Computed values

We ran LDA on BST50 (BaSrTi2O6) (Fm-3m) (remark: doubtful: it includes the strain energy of another functional's geometry) and found that its formation energy referenced to the I4/mcm phases of SrTiO3 and BaTiO3 is 8.387 meV/atom.